Simulation summary

tetragonal CdZnS2 [P-4m2] by MACE-MPA-0 (machine-learned potential) (remark: without LO-TO splitting) -> top zone-centre optical mode 288 1/cm
BiSb5Se9, sheet, +2.4% uniaxial strain in its plane, at right angles to a shortest lattice vector by LAK -> calculated direct band gap 1.151 eV
GaBN2 [P3m1] by DFT (PBEsol) -> electron band mass 0.38 m0
tetragonal platinum silicide [P4/nmm] by DFT (PBEsol) -> Debye temperature Θ_D from the average sound velocity 351.1 K
tetragonal HfCoNiSi2 [I-4m2], biaxially strained by +2.4% in the (110) plane by DFT (PBEsol) -> density of states within about 0.2 eV of the Fermi energy 0.700 states/eV per atom, spin polarisation in the vicinity of the Fermi level 2.14 %, maximum site-projected spin moment 0.246 μB, strain energy per atom 16.31 meV atom⁻¹, ⟨σ_∥⟩ (tension positive) 8.175 GPa
SnHgTeSe, isolated sheet, uniaxial strain of +1.5% in the sheet plane, transverse to the shortest primitive vector, no Poisson relaxation by DFT (PBE) (remark: doubtful: the k-mesh, or the interpolation on it, may be too coarse) -> density of states within about 0.2 eV of the Fermi energy 0.362 states/eV per atom
4H-BaSrMn2O6 by CHGNet 0.3.0 (machine-learned potential) (remark: not the ground state) -> cell volume per atom 12.9 Å³ per atom
MgCu3O4 [Amm2] by DFT (PBEsol) -> density of states within about 0.2 eV of the Fermi energy 0.918 states/eV per atom, spin polarisation in the vicinity of the Fermi level -18.06 %, maximum site-projected spin moment 0.277 μB
trigonal HgZnSTe [P3m1] by hybrid DFT (HSE06) -> calculated direct band gap 0.586 eV
CdMg2O3 [Cm] by HSE06@PBE -> calculated direct band gap 2.751 eV
WNbO4 [Cmmm], +3% biaxial strain in the (001) plane by DFT (PBEsol) -> density of states within about 0.2 eV of the Fermi energy 0.482 states/eV per atom, strain energy per atom 34.34 meV atom⁻¹, ⟨σ_∥⟩ (tension positive) 15.71 GPa
rhombohedral BiFe2AlO6 [R3] by DFT (r2SCAN) -> cell volume per atom 11.0 Å³ per atom
trigonal InAlN2 [P3m1] by SevenNet-0 (machine-learned potential) -> cell volume per atom 13.3 Å³ per atom
CoPt3GeSi3 [Pm] by PET-OMat-S (machine-learned potential) -> formation energy from the elements -0.58 eV/atom
tetragonal lithium bifluoride [P4/mmm] by DFT (PBE) -> calculated E_gap 0.00 eV
rhombohedral CdMnTe2 [R3m], -2.25% uniaxial strain parallel to [11-20] by SevenNet-0+D3(BJ) (machine-learned potential) (remark: not the ground state) -> cell volume per atom 32.3 Å³ per atom